DFT results

At the HSE06 ΔSCF on r2SCAN geometries level, the H-Mg pair (H(i)–Mg(Sc)) in C-type Sc2O3 (charge 0, on the Sc site with 6 O at 2.08 to 2.16 Å, atom: Mg with 1 H at 2.02 Å and 6 O at 2.05 to 2.19 Å, part of the defect) (remark: such values missed their lab check, which had only other elements; the frozen core may make Mg's shifts 10 to 20% too large) shows a ΔEB(Mg 2p) relative to Mg_Sc (q = -1) of 0.43 eV.